First-principles data

PBE0-D3(BJ)//ωB97X-D3(BJ) predicts that the dissociative attachment of a free electron to LaCl2 (gas phase, products LaCl⁻ and Cl) (remark: not checked against measurements) has a thermochemical threshold at 0 K of 4.25 eV.
r2SCAN-D4//ωB97X-D3(BJ) gives the gas-phase dissociative electron attachment e⁻ + BH3(OH2) → BH2(OH2) + H⁻ (remark: not checked against measurements) a thermochemical threshold at 0 K of 3.49 eV.
B2GP-PLYP-D3(BJ)//ωB97X-D3(BJ) predicts that the gas-phase dissociative ionization e⁻ + SiCl(OMe) → Si(OMe) + Cl⁺ + 2 e⁻ (remark: not checked against measurements) has a thermochemical threshold at 0 K of 17.48 eV.
ωB97M-V//ωB97X-D3(BJ) predicts that the gas-phase dissociative electron attachment e⁻ + W(NH2)3 → W(NH2)2 + NH2⁻ (remark: not checked against measurements; a ground state's spin is unsure) has a thermochemical threshold at 0 K of 3.51 eV.
B2GP-PLYP-D3(BJ)//ωB97X-D3(BJ) gives dissociative electron capture by CrO yielding Cr⁻ + O in the gas phase (remark: not checked against measurements; spin-contaminated) a thermochemical threshold at 0 K of 3.49 eV.
CCSD(T)//ωB97X-D3(BJ) gives F⁺ fragment ion production via e⁻ + CrOF2 → CrOF + F⁺ + 2e⁻ in the gas phase (remark: not checked against measurements; some of this molecule's thresholds have a large triples correction) a thermochemical threshold at 0 K of 22.38 eV.
ωB97M-V//ωB97X-D3(BJ) predicts that the gas-phase dissociative electron attachment e⁻ + Si(OMe)3(StBu) → Si(OMe)3⁻ + StBu (remark: not checked against measurements) has a thermochemical threshold at 0 K of 2.62 eV.
ωB97M-V//ωB97X-D3(BJ) gives the gas-phase ion-pair formation e⁻ + W(CO)2(NH3) → W(CO)2⁻ + NH3⁺ + e⁻ (remark: not checked against measurements; spin-contaminated) a thermochemical threshold at 0 K of 10.05 eV.
r2SCAN-D4//ωB97X-D3(BJ) gives Br⁺ fragment ion production via e⁻ + GeF2Br2 → GeF2Br + Br⁺ + 2e⁻ in the gas phase (remark: not checked against measurements) a thermochemical threshold at 0 K of 15.05 eV.
CCSD(T)//ωB97X-D3(BJ) gives the gas-phase ion-pair formation e⁻ + SnEt → Sn⁻ + C2H5⁺ + e⁻ (remark: not checked against measurements) a thermochemical threshold at 0 K of 8.89 eV.
ωB97M-V//ωB97X-D3(BJ) predicts that the capture of a free electron by vapor-phase SiCl2(NH3) with dissociation to SiCl2⁻ + NH3 (remark: not checked against measurements) has a thermochemical threshold at 0 K of -0.23 eV.
B2GP-PLYP-D3(BJ)//ωB97X-D3(BJ) gives the gas-phase dissociative electron attachment e⁻ + SiEt(OMe)3 → SiEt(OMe)2 + OCH3⁻ (remark: not checked against measurements) a thermochemical threshold at 0 K of 3.73 eV.